Computed values

La7Pt2Te2 (Imm2), point defect Sr_La (3-fold site), 1 in 21 by hybrid DFT (HSE06) → ΔE_sub 0.31 eV
ζ-Nb2O5 by DFT (PBEsol) → orientationally averaged effective hole mass (harmonic average) 3.436 mₑ
RuCo3 (P-6m2) by DFT (LDA) → computed VBM–CBM gap 0.00 eV
Co5Pd (P4/mmm), (110) surface, 5.4 Å film by DFT (PBEsol) → magnetic moment per atom 1.55 μ_B/atom
V2NbMoTe8 (Pmm2), point defect Hf_V (site 1 of 2), 1 in 4 by SCAN+rVV10 → density of electronic states g(E) within roughly 0.4 eV on either side of the Fermi level 0.474 states/eV per atom, spin polarization near E_F 9.87 %, net magnetic moment of the simulation cell (spin only) 5.217 μB, largest local magnetic moment (spin contribution) 1.574 μB
BaMgAg (I4/mmm), (100) surface, 7.1 Å film by DFT (r2SCAN) → average distance from each atom to its closest neighbor 3.055 Å, film thickness measured between the outermost atomic centers 4.826 Å, minimum interatomic distance 2.763 Å
IrGa2 (P-62m), (10-10) surface, 12.3 Å film by hybrid DFT (HSE06) → electron work function 4.74 eV
Co3CuAl4 (P2/m), (110) surface, 6.9 Å film by DFT (r2SCAN) → density of electronic states g(E) within roughly 0.2 eV on either side of the Fermi level 0.602 states/eV per atom
Zr2RuZn (P4/mmm), (110) surface, 9.2 Å film by HISS (remark: doubtful: it includes the strain energy of another functional's geometry) → E_surf 2.01 J/m²
MoTe2, point defect Cr_Mo in a sheet, 1 in 12 by rev-vdW-DF2 → E_vac − E_VBM 4.96 eV
TiCrIrZn (F-43m), (110) surface, 8.5 Å film by DFT (PBEsol) → magnetic moment per atom 0.69 μ_B/atom
Na2TaVSe4 (P-6m2) by HISS (remark: doubtful: the gap is so narrow that the bands may be crossed or inverted) → computed direct gap E_g,dir 0.086 eV
HfCrFeAl (F-43m), (110) surface, 4.3 Å film by mBEEF (remark: doubtful: it includes the strain energy of another functional's geometry) → E_surf 2.18 J/m²
PbSnS2 (C2/m), (010) surface, 16.4 Å film by DFT (r2SCAN) (remark: doubtful: the cells may differ in a second way, such as a distortion that only some of them made, so their differences needn't come from the stated change) → E_vac − E_VBM 4.46 eV
GaAl4N5 (Cm), neutral point defect V_Ga, 50-atom cell, from the pure elements by DFT (PBEsol) → defect formation enthalpy ΔH_f 7.68 eV
Ca3ZnTa4N4O8 (P-42m) by hybrid DFT (HSE06) → V/N 11.9 Å³ per atom
HfPdAgAl (F-43m) by DFT (PBEsol) → V/N 16.6 Å³ per atom
GaAlSb2 (R3m), neutral point defect V_Sb (next to 4 Al), 32-atom cell, from the pure elements by DFT (r2SCAN) → defect formation enthalpy ΔH_f 3.82 eV
antimonselite (Sb2Se3), point defect Hg_Sb (3-fold site), 1 in 16 by r²SCAN+D3(BJ) → cell length a 12.21 Å, b 4.003 Å, unit-cell parameter c 11.28 Å, average distance from the dopant site to its 3 nearest neighbors 2.694 Å, lattice volume change on a per-atom basis -0.172 %
Mn2RuC6N6 (P-31m), neutral Ru-on-Mn antisite, 30-atom cell by DFT (r2SCAN) → net magnetic moment of the simulation cell (spin only) 5 μB, largest local magnetic moment (spin contribution) 4.537 μB
Sc3Rh4Cu (R-3m) by hybrid DFT (HSE06) → density of electronic states g(E) within roughly 0.2 eV on either side of the Fermi level 0.303 states/eV per atom
Au2Ag (I4/mmm) by r²SCAN+SOC → density of electronic states g(E) within roughly 0.2 eV on either side of the Fermi level 0.296 states/eV per atom, average Fermi velocity 11.07 10⁵ m/s
Ti2ZrMoTe8 (P2/m), sheet, 1 layer by DFT (r2SCAN) (remark: not the ground state) → density of electronic states g(E) within roughly 0.2 eV on either side of the Fermi level 0.316 states/eV per atom, largest local magnetic moment (spin contribution) 1.914 μB
Nb3Mo2CrN6 (C2/m) by hybrid DFT (HSE06) (remark: not the ground state; doubtful) → density of electronic states g(E) within roughly 0.4 eV on either side of the Fermi level 0.351 states/eV per atom
TiMoSe4 (Cm) by r²SCAN+D3(BJ) → cell length a 12.77 Å, b 3.364 Å, unit-cell parameter c 5.912 Å, density 6.093 g/cm³, average distance from each atom to its closest neighbor 2.528 Å, lattice parameter β (conventional cell) 99.39 deg
AuPO4 (I-4) by MACE-MPA-0 (machine-learned potential) → shear modulus (VRH average) 37.66 GPa, Young's modulus (Voigt–Reuss–Hill average) 90.49 GPa, C11 177.5 GPa, C12 -35.96 GPa, C13 33.51 GPa, C33 58.00 GPa
HfZr2Ga2 (P4/mbm) by DFT (r2SCAN) → density of electronic states g(E) within roughly 0.2 eV on either side of the Fermi level 1.082 states/eV per atom
rhombohedral perovskite LaCuO3, point defect Hf_Cu, 1 in 8 by hybrid DFT (HSE06) (remark: doubtful: the cells may differ in a second way, such as a distortion that only some of them made, so their differences needn't come from the stated change) → density of electronic states g(E) within roughly 0.4 eV on either side of the Fermi level 0.097 states/eV per atom
YScAlIn3Te6 (C2) by DFT (PBEsol) → density of electronic states g(E) within roughly 0.4 eV on either side of the Fermi level 0.262 states/eV per atom, formation energy referenced to the C2/m phases of YSc2In3Te6 and YAl2In3Te6 7.439 meV atom⁻¹
Cs2ScAgF6 (Fm-3m) by DFT (PBEsol) → V/N 17.8 Å³ per atom
Au5Ag4 (I4/mmm), point defect Hg_Au (next to 4 Ag and 8 Au), 1 in 15 by vdW-DF3-opt2 → density of electronic states g(E) within roughly 0.4 eV on either side of the Fermi level 0.304 states/eV per atom
InCrS3 (Cmc21), atomically thin sheet, 2 layers by r²SCAN+rVV10 → cleavage energy E_cl 0.36 J/m²